DFT results

formula & space group & system & method & plasma energy of the free electrons [eV] \\
\hline
trigonal SrAlSn & P3m1 & - & r2SCAN, from the optical spectrum & 3.89 \\
cubic CaMgCd4 & F-43m & wavelength: 300, thickness: 10 & PBEsol, from the optical spectrum & 5.87 \\
monoclinic CaIn7Sn & Cm & - & r2SCAN, from the optical spectrum & 5.37 \\
monoclinic LiCuS4 & P2/m & - & r2SCAN, from the optical spectrum & 4.44 \\